[r2SCAN] orthorhombic Zn7Cu5Y (space group Imm2, no. 44): colour CIELAB (L*) = 87, colour CIELAB (a*) = -2, colour CIELAB (b*) = 13, colour CIELAB (C*) = 13
[r2SCAN] Na2HgO2 (space group I4/mmm): electron mass (in the ab plane) = 0.47 m_e, electron mass (along c) = 14 m_e